With r²SCAN + T-matrix and Boltzmann transport, we obtain for C on O's site in α-Al2O3 (R-3c) (neutral, 2 unpaired electrons, averaged over directions) (remark: this method missed its lab check; leaves out scattering by the defect's spin or reorientation) a defect concentration giving Δκ<sub>L</sub>/κ<sub>L</sub>,0 = −10% at 300 K of 1.8e+20 cm^-3.

Calculations on the etch step (*Ge)SiH3 + HCl(g) → *GeH + SiH3Cl(g) (HCl breaking the last Si-Ge back bond) on hydrogen-terminated germanium (111) with one Ge-H bond per top-layer atom (1.25 nm² cell) with r²SCAN+rVV10 yield a ZPE correction to the activation energy from the adsorbed state of -0.02 eV, a zero-point energy correction to the TS energy with respect to the isolated reactants of 0.01 eV, a ZPE correction to E<sub>ads</sub> (before reaction) of 0.03 eV and a zero-point energy correction to the reaction energy from separated reactants to separated products of 0.05 eV.

Calculations on H<sub>3</sub>PO<sub>4</sub>-mediated Si–O bond breaking with H<sub>3</sub>O⁺ participation in the oxidized-SiGe model compound Si(OH)<sub>3</sub>-OGe(OH)<sub>3</sub> in water (3 further explicit waters, etchant at 1 mol/L, its parts already together, associative path) with ωB97M-V/C-PCM//B3LYP-D4 (remark: this method missed its lab check) yield an activation free energy at 25 °C (largest rise from the reactants or any earlier minimum) of 70.4 kJ mol⁻¹ and a log₁₀(k<sub>TST</sub>/s⁻¹) per bond (25 °C, [preassociated etchant] = 1 M) of 0.5.

Calculations on the Ar<sub>i</sub> defect in bixbyite scandia (in the lowest form on its migration path) with DFT-HSE06 (remark: not checked against measurements) yield a relaxation volume ΔV<sub>rel</sub> of the 0 charge state of 20.2 Å3.

Calculations on the band of the antisymmetric Si-O stretch of O bonded to two Si (one mode per cell) at the reacting site after the step O-H* + SiMe3(NC4H8) → O-SiMe2(NC4H8)* + CH4 on amorphous SiO2 with 4.1 OH per nm² (1.5 nm² cell) with r²SCAN+rVV10 (remark: such values missed their lab check in r2SCAN+rVV10; one small patch, and a learned potential made the glass; the product may have lower forms) yield a harmonic vibrational wavenumber ν̃ of 1133 cm^-1 and a vibrational wavenumber in the harmonic approximation with hydrogen exchanged for deuterium of 1138 cm^-1.

Calculations on Ni on Ge's site in rutile GeO2 (P42/mnm) (charge -1, spin 1/2, about D2h symmetry, nucleus: Ge with 6 O at 1.87 to 1.94 Å, 3.4 Å from the atom with the most spin, mean of 4 alike) with DD-PBE0 on HSE06 geometries (remark: the isotropic part lacks core polarization) yield an isotropic ⁷³Ge hyperfine constant of -1.48 MHz and a ⁷³Ge axial hyperfine parameter b (defined by A∥ = a + 2b) of -0.06 MHz.

Calculations on the B<sub>Be</sub> defect in wurtzite beryllium oxide (net spin 0 μB at charge -3 and 1 μB at charge -4, in a metastable form at charge -4) with HISS (remark: the same atoms are lower as another defect; an unsure charge correction; one vibration describes it poorly; such values missed their lab check) yield a Huang–Rhys factor in charge state -3, starting from the geometry of charge state -4 of 31, an effective mode energy in charge state -3, one-dimensional -3/-4 configuration coordinate of 70 meV, a Huang–Rhys factor in charge state -4, starting from the geometry of charge state -3 of 30, an effective mode energy in charge state -4, one-dimensional -3/-4 configuration coordinate of 56 meV and an emission FWHM at 0 K for hole capture in charge state -4 of 0.78 eV.

With DFT-r2SCAN, we obtain for the (O<sub>S</sub>–Cl<sub>S</sub>) defect complex in 2H-molybdenum disulphide (P6<sub>3</sub>/mmc) (2H polytype, at the measured lattice, charge +1, C3v symmetry, local vibrational mode: the 3rd highest of 3, mostly of atoms other than the defect's O, in a phonon gap) a maximum kinetic energy distribution (KED) fraction among the 3 molybdenum atoms 2.05 Å from the defect's oxygen of 0.17, a kinetic energy fraction of the mode localized on the 2nd largest contributor of the 3 Mo neighbors at 2.05 Å from the defect O of 0.17, a squared amplitude of the normalised mass-weighted eigenvector on a Mo atom 2.05 Å from the defect O, 3rd largest of 3 such values of 0.15 and a squared amplitude of the normalized mass-weighted eigenvector on a Cl atom close to the defect of 0.05.